First-principles data

hexagonal gallium nitride, Pb replacing Ga (Pb$_\text{Ga}$), charge 0, spin 1/2, about C3v symmetry, nucleus: Pb with 4 N at 2.23 to 2.25 Å, part of the defect, 2.25 Å from the atom with the most spin by DD-PBE0 on HSE06 geometries (remark: the isotropic part lacks core polarization) → ²⁰⁷Pb isotropic hyperfine constant A$_{iso}$ 24221 MHz, b for ²⁰⁷Pb (A∥ = a + 2b) -2.88 MHz
baddeleyite (zirconia), Pb replacing Zr (Pb$_\text{Zr}$), charge +1, spin 1/2, about C1 symmetry, nucleus: Pb with 7 O at 2.09 to 2.49 Å, part of the defect, 2.49 Å from the atom with the most spin by DD-PBE0 on HSE06 geometries (remark: the isotropic part lacks core polarization) → ²⁰⁷Pb isotropic hyperfine constant A$_{iso}$ -424 MHz, b for ²⁰⁷Pb (A∥ = a + 2b) 1.72 MHz